DFT results

formula	symmetry	system	method	remark	result
cubic C	Fd-3m	sulfur at a substitutional site (S_C), μ_tot(q = +1) = 1 μB, μ_tot(q = 0) = 0 μB	HISS	such values missed their lab check	E_rel (q = +1, from the q = 0 geometry) 0.61 eV; dimensionless Huang–Rhys coupling constant S for the defect relaxing in charge state +1 from its charge 0 geometry 11; effective phonon frequency ħΩ for charge state +1 in the +1/0 configuration coordinate diagram 57 meV; E_rel (q = 0, from the q = +1 geometry) 0.65 eV; dimensionless Huang–Rhys coupling constant S for the defect relaxing in charge state 0 from its charge +1 geometry 9.4; effective phonon frequency ħΩ for charge state 0 in the +1/0 configuration coordinate diagram 69 meV
elementary step SiF3CH3* → CH3* + SiF3* over silicon-terminated ZrSi2(021) indexed with c < a < b	-	-	harmonic transition-state theory on optB88-vdW//rev-vdW-DF2	the same calculation in rev-vdW-DF2 missed its lab check on barriers	log10 of the forward rate constant in s⁻¹ at 200 °C -4.7; log10 of the forward rate constant in s⁻¹ at 300 °C -1.9; log10 of the forward rate constant in s⁻¹ at 400 °C 0.0; log₁₀(k_−1/s⁻¹), reverse step, per site with θ = 1 for each reacting adsorbate, T = 300 °C -8.4; log10 of the reactive sticking coefficient at 300 °C -14.4